Calculated properties

CCa2O6Si (R32), +1.2% equibiaxial strain in (0001) by PBE → energy relative to the unstrained cell 1.590 meV/atom, mean in-plane stress, positive in tension 1.731 GPa
SnSe, sheet by PET-OMAD-S (machine-learned potential) → mean in-plane Young's modulus of the sheet 37.27 N/m